Calculated properties

At the HSE06-D3(BJ)//r2SCAN+rVV10 level, the etch step (*N)2(*NH)Si(OH) + HF(g) + H2O(g) → (*N)2SiF(OH)···*NH2 + H2O(g) (HF adding across the Si-N back bond (to *NH), with H2O as the proton's relay) on β-Si3N4(0001) surface with 6.0 NH2 groups and 6.0 NH groups per nm² (1.50 nm² cell) (remark: not checked against measurements) shows a coadsorption energy E_coads of both reactant molecules (negative = bound) of -1.23 eV, a ΔE_rxn with reactants and products at infinite separation of 0.74 eV, an energy of the separated products relative to the separated reactants for the best site found of 0.53 eV and a final-state energy relative to the separated reactants (products still adsorbed) of 0.08 eV. At the a collision-limit estimate on r2SCAN-D4//PBE0-D3(BJ) level, the gas-phase reaction Y(iPr)Cl2 → YCl2 + iPr (remark: not checked against measurements) shows a log10 of the upper limit to the high-pressure-limit rate constant (s⁻¹) at 200 °C of -6.8, a log10 of the upper limit to the high-pressure-limit rate constant (s⁻¹) at 300 °C of -2.2 and a log10 of the upper limit to the high-pressure-limit rate constant (s⁻¹) at 400 °C of 1.0. At the r2SCAN + one-dimensional multiphonon theory with HSE06 coupling level, Cd on Si's site in zinc-blende SiGe (space group F-43m) (an ordered alloy, net spin 1 μB at charge -1 and 0 μB at charge -2) (remark: less sure for a partly filled level; the carrier changes its orbital on the way; from an extrapolated curve; other routes probably dominate; such values missed their lab check badly, and real capture can be far faster) shows a hole capture cross-section σ_p at 300 K via direct multiphonon emission, defect charge q = -2 before capture of 3.2e-21 cm². According to HSE06 on r2SCAN geometries, Ge-doped ZnO (P63mc, 2.78% of Zn sites substituted, 1.2×10²¹ cm⁻³) (periodic array of neutral dopants, at the undoped r2SCAN lattice, no spin-orbit coupling) (remark: not checked against measurements; the Fermi level is uncertain) has an electron Fermi energy referenced to the conduction band edge of 1.752 eV. According to HSE06 on r2SCAN geometries, an In atom (bonded to 6 O; 3.55 Å from the defect) at an O vacancy holding one H (charge -1; as H on metal; the missing O was bonded to 2 In, 1 Ga and 1 Zn; nearest metals Ga at 1.8 Å, Zn at 1.9 Å, In at 2.3 Å, In at 3.5 Å and In at 3.6 Å) in amorphous InGaZnO4 generated with a cooling rate of 270 K/ps (remark: such values missed their lab check, which had only other elements; a learned potential made the glass; metals trap two of the electrons, and in HSE06 such forms are almost never as stable as charge +1; includes a lasting rearrangement of the glass) has a ¹¹⁵In quadrupole coupling C_Q (eQV_zz/h) of 119 MHz. At the LAK on r2SCAN geometries level, an O atom (bonded to 2 In and 2 Zn; to 1 In and 3 Zn without the defect; 3.42 Å from the defect) at interstitial H (charge +1; as a hydroxyl; nearest metals Zn at 2.5 Å, Ga at 2.5 Å, In at 2.6 Å, In at 2.8 Å and In at 2.9 Å) in a-InGaZnO (In:Ga:Zn = 3:1:2) (remark: such values missed their lab check; a learned potential made the glass; the sign means little, as η is near 1) shows a nuclear quadrupole coupling constant C_Q of ¹⁷O of 1.70 MHz. At the DFT (r2SCAN) level, an unsupported 0.84-nm-thick nanosheet with (001) faces, made of nickel monosilicide (space group Pnma) (12 atomic layers, both faces Si-terminated and cut 0.59 Å above the next Ni layer, with 5.9 F atoms/nm² adsorbed in an ordered layer on the top face, 300 K, current along [100]) (remark: not checked against measurements) shows a ballistic conductance divided by width (G_b/W) of 4.43 G₀/nm, an area-normalized ballistic conductance of 0.410 ×10¹⁵ S/m², an area-normalized ballistic conductance relative to bulk of 0.634 and an electrical conductivity normalized to the bulk value for the same constant relaxation time of 0.304. According to LAK on r2SCAN geometries, an O atom (bonded to 4 In; 3.91 Å from the defect) at interstitial H (charge -1; as a hydroxyl; nearest metals In at 2.6 Å, In at 2.7 Å, In at 2.8 Å, In at 2.8 Å and In at 3.1 Å) in amorphous In2O3 (remark: such values missed their lab check; a learned potential made the glass; it may ionize in a larger cell; metals trap two of the electrons, and in HSE06 such forms are almost never as stable as charge +1; includes a lasting rearrangement of the glass) has a nuclear quadrupole coupling constant C_Q of ¹⁷O of -1.26 MHz. According to r2SCAN + T-matrix and Boltzmann transport, C_Al in alpha-aluminum(III) oxide (space group R-3c) (neutral, 1 unpaired electron, C relaxed off the site, 1e20 defects/cm³, averaged over directions) (remark: this method missed its lab check; leaves out scattering by the defect's spin or reorientation) has a k_L (T = 300 K, boundary scattering length 20 nm) of 11.2 W/mK, a k_L (T = 300 K, boundary scattering length 100 nm) of 18.4 W/mK and a k_L (T = 300 K, boundary scattering length 1000 nm) of 27.6 W/mK. According to r2SCAN+rVV10, SiH3Cl adsorbed on unpassivated, adsorbate-free p(2x2) Si(100) with asymmetric surface dimers (1.18 nm² cell) has a shortest distance from the molecule's Cl to the surface's Si of 2.62 Å. According to r2SCAN+rVV10, the etch step *RuO3 + *Cl → RuO3Cl(g) (the Ru is an adatom, and takes Cl from the terrace) on Ru(0001) with a terrace Cl density of 4.0 per nm² (1.01 nm² cell) (remark: not checked against measurements; the open-shell product is less sure) has a reaction energy to the separated products of 6.61 eV. According to DFT (PBEsol), a single Cu adatom on a pseudomorphic two-layer Ni film on Cu(111) (remark: the added element's arrangement is assumed) has a minimum adatom–Ni distance in the ground-state adsorption geometry of 2.33 Å, a vertical distance above the outermost atom of the clean surface, at the minimum-energy site of 1.77 Å, a Bader charge at the lowest-energy site of 0.07 e, an abs(m_s) of the adatom from Hirshfeld partitioning, lowest-energy adsorption site of 0.03 μ_B and an E(hcp) − E(fcc) of 0.021 eV. According to harmonic transition-state theory on r2SCAN+rVV10//rev-vdW-DF2, Ti(NH2)Cl4* → Ti(NH)Cl4* + H* on N/Ti-terminated TiN(100) (remark: the same calculation in rev-vdW-DF2 missed its lab check on barriers) has a log10 k_fwd (s⁻¹) at 200 °C of -0.1, a log10 k_fwd (s⁻¹) at 300 °C of 2.1, a log10 k_fwd (s⁻¹) at 400 °C of 3.7 and a log₁₀(k_−1/s⁻¹), reverse step, per site with θ = 1 for each reacting adsorbate, T = 300 °C of 6.8. At the DFT (r2SCAN) level, an O atom (bonded to 1 In, 1 Ga and 2 Zn at 1.88 to 2.21 Å) in a-InGaZnO (In:Ga:Zn = 2:1:3) (defect-free, quenched sample 1) (remark: such values missed their lab check; a learned potential made the glass) shows a nuclear quadrupole coupling constant C_Q of ¹⁷O of 2.57 MHz and an EFG tensor asymmetry of 0.60. At the r2SCAN-D4//PBE0-D3(BJ) level, the gas-phase reaction ZnCl(OEt) → ZnCl(OH) + C2H4 (remark: not checked against measurements) shows a H_TS − H_reactants at 298 K, single step of 231.2 kJ mol⁻¹. According to r2SCAN+rVV10//rev-vdW-DF2, the reaction Ru(EtCp)2* → Ru(EtCp)* + (EtCp)* on Al-terminated RuAl(100) (remark: this method puts whole depositions too far uphill) has a reaction energy with each species adsorbed separately of -1.56 eV. According to scalar-relativistic Hartree-Fock, a free pair of neutral chlorine and osmium atoms (lowest electronic state found, relative to the separate atoms) (remark: not checked against measurements) has an interatomic potential energy U(r) at r = 0.3 Å of 7526.4 eV, an interatomic potential energy U(r) at r = 0.35 Å of 5041.6 eV, an interatomic potential energy U(r) at r = 0.4 Å of 3488.4 eV, an interatomic potential energy U(r) at r = 0.45 Å of 2458.7 eV, an interatomic potential energy U(r) at r = 0.5 Å of 1768.6 eV and an interatomic potential energy U(r) at r = 0.6 Å of 979.2 eV. At the hybrid DFT (HSE06) level, polar orthorhombic (Pca21) Hf0.5Zr0.5O2 with Al on 6.25% of the cation sites and Ta on 6.25% of the cation sites (stress-free, one quasi-random Hf14Zr14Al2Ta2O64 cell, single domain, axis 1 the long one and 3 along the polarization as counted from fluorite) (remark: not checked against measurements) shows a piezoelectric tensor component e33 of -1.73 C/m2, a piezoelectric tensor component e31 of -3.01 C/m2, a piezoelectric tensor component e32 of -1.83 C/m2, a piezoelectric tensor component e15 of -0.57 C/m2 and a piezoelectric tensor component e24 of 0.65 C/m2. At the rev-vdW-DF2 level, Si2H6 adsorbate on NbSi2(10-12), Si-terminated (remark: this method missed its lab check on binding energies; some starts fell apart, so it may be short-lived) shows a free energy of adsorption with harmonic vibrational contributions at 200 °C and 10 Pa of 0.22 eV, a free energy of adsorption with harmonic vibrational contributions at 300 °C and 10 Pa of 0.47 eV and a free energy of adsorption with harmonic vibrational contributions at 400 °C and 10 Pa of 0.72 eV. At the r2SCAN+rVV10 level, AlN (wurtzite), Mg content 8.33% and Ti content 8.33% of cation sites (stress-free, one quasi-random Al40Mg4Ti4N48 cell) shows an effective coordination of N atoms of 3.9 and a mean bond length at N sites of 1.902 Å. According to ωB97M-V//ωB97X-D3(BJ), gaseous Ta(NEt)Br2 (name: dibromo(ethylimido)tantalum) (remark: not checked against measurements) has a first adiabatic ionization energy of 7.70 eV. At the LAK on r2SCAN geometries level, an In atom (bonded to 5 O; 3.66 Å from the defect) at interstitial H (charge -1; as H on metal; nearest metals In at 1.9 Å, In at 1.9 Å, Zn at 3.0 Å, Ga at 3.3 Å and In at 3.4 Å) in a-InGaZnO (In:Ga:Zn = 2:2:1) (remark: such values missed their lab check, which had only other elements; a learned potential made the glass; usually not the lowest form at this charge) shows a ¹¹⁵In quadrupole coupling C_Q (eQV_zz/h) of -219 MHz. According to r2SCAN-D4//ωB97X-D3(BJ), the metathesis reaction IrF6 + BH3 → IrHF5 + BH2F in the gas phase (remark: not checked against measurements; strong spin-orbit coupling is left out) has a ΔH_rxn at 298 K of -144.6 kJ mol⁻¹. At the HSE06 on r2SCAN geometries level, an In atom (bonded to 6 O; 3.60 Å from the defect) at interstitial H (charge -1; as a hydroxyl; nearest metals In at 2.5 Å, In at 2.7 Å, In at 2.7 Å, In at 2.7 Å and In at 2.8 Å) in a-InGaO (In:Ga = 3:1) (remark: such values missed their lab check, which had only other elements; a learned potential made the glass; it may ionize in a larger cell; metals trap two of the electrons, and in HSE06 such forms are almost never as stable as charge +1) shows a ¹¹⁵In quadrupole coupling C_Q (eQV_zz/h) of -191 MHz.